Q: What does DD-RSH-CAM with spin-orbit coupling give for LuSeO3Cl (Pnma)?
A: The calculated E_gap is 7.81 eV.

Task: estimate the HSE06 result for PdPbF4 (I4/mcm).
Answer: calculated E_gap 3.03 eV